Simulation summary

According to DFT (PBEsol), Bi4Se3 (R-3m, #166) (remark: without LO-TO splitting) has a highest optical phonon frequency at Γ of 160 cm^-1. At the DFT (PBEsol) level, ZnSiSb2 (I-42d) (+1% biaxial strain in the (100) plane, other dimensions held) (remark: without LO-TO splitting) shows a highest optical phonon frequency at Γ of 330 cm^-1. According to DFT (PBEsol), ordered HgS0.5Te0.5 (R3m, #160) (remark: without LO-TO splitting) has a highest optical phonon frequency at Γ of 239 cm^-1. At the DFT (PBEsol) level, CaCu2C2 (Fddd, #70) (remark: without LO-TO splitting) shows a highest optical phonon frequency at Γ of 674 cm^-1. At the HSE06 hybrid DFT level, Fe5Ga (Cmmm) (remark: without LO-TO splitting) shows a highest optical phonon frequency at Γ of 293 cm^-1. At the DFT (PBEsol) level, AgAuAl2O4 (P-6m2, #187) (remark: without LO-TO splitting) shows a highest optical phonon frequency at Γ of 776 cm^-1. According to SOGGA, ScInAl2N4 (R-3m, #166) (remark: without LO-TO splitting) has a highest optical phonon frequency at Γ of 720 cm^-1. At the r2SCAN meta-GGA level, NiY2GeO6 (R-3) (remark: without LO-TO splitting) shows a highest optical phonon frequency at Γ of 724 cm^-1.